DFT results

Within DFT (r2SCAN), the (100) surface of Nb3MoCN2 (space group Immm) (4.4 Å film) is found to have a vacuum work function of 3.29 eV.

A (101)-oriented film of ZnMo$_2$Ti$_3$ (t$_{film}$ ≈ 9 Å, surface ∥ parent {310}_cubic, outermost Ti → Zr) was studied in DFT-PBEsol, where its vacuum work function equals 3.37 eV.

Within DFT (r2SCAN), the (11$\bar{2}$0) face of rhombohedral NiBa$_2$P (space group R3m, no. 160) (film thickness 8.2 Å) is found to have a vacuum work function of 2.21 eV.

The (101) surface of MnAu4Ag (space group P4/mmm) (12.5 Å film) was studied in DFT (r2SCAN) (remark: not the ground state), where its vacuum work function equals 4.72 eV.

Within DFT-PBEsol, the (11$\bar{2}$0) face of hexagonal Zr$_3$O (space group P6$_3$22, no. 182) (film thickness 11.2 Å) is found to have a vacuum work function of 3.38 eV.

The (10$\bar{1}$0) face of rhombohedral CaSbF$_6$ (space group R$\bar{3}$, no. 148) (film thickness 8.7 Å) was studied in hybrid DFT (HSE06), where its vacuum work function equals 6.08 eV.

The (11$\bar{2}$0) face of trigonal ordered NaNbSe$_{1.5}$S$_{0.5}$ (space group P3m1, no. 156) (film thickness 3.5 Å) was studied in DFT-PBEsol, where its vacuum work function equals 3.76 eV.

The (001) face of orthorhombic AlPtLa (space group Pnma, no. 62) (film thickness 11.7 Å) was studied in MS-PBEl, where its vacuum work function equals 2.63 eV.

The (11$\bar{2}$0) face of rhombohedral GaZnAg$_2$Ca$_4$ (space group R$\bar{3}$m, no. 166) (film thickness 7.7 Å) was studied in WC, where its vacuum work function equals 2.44 eV.

As measured, Ni2Si (Pnma) has a work function of 4.94 eV. Within DFT (r2SCAN), the (10$\bar{1}$0) face of hexagonal Ni$_2$Si (space group P$\bar{6}$2m, no. 189) (film thickness 11.1 Å) is found to have a vacuum work function of 4.99 eV.

Within DFT-PBEsol, the (010) surface of AuSn4Sb (space group C2/c) (8.7 Å film) is found to have a vacuum work function of 4.60 eV.

Within r²SCAN+SOC, the (001) face of tetragonal ZrMgSb (space group I4/mmm, no. 139) (film thickness 7.4 Å) is found to have a vacuum work function of 3.44 eV.

Within hybrid DFT (HSE06), a (010)-oriented film of Pd$_2$Nb (approx. thickness 10 Å, Pt instead of the outermost Pd) is found to have a vacuum work function of 4.57 eV.

The (110) face of orthorhombic IrV$_2$Ti (space group Ama2, no. 40) (film thickness 7.8 Å) was studied in hybrid DFT (HSE06), where its vacuum work function equals 4.05 eV.

The (010) face of orthorhombic PdIrSi$_2$ (space group Pmc2$_1$, no. 26) (film thickness 6.1 Å) was studied in optB88-vdW, where its vacuum work function equals 4.39 eV.

A (110) film of HfZr2Ag (about 9 Å thick, with Sc for the outermost Zr) was studied in DFT (r2SCAN), where its vacuum work function equals 3.31 eV.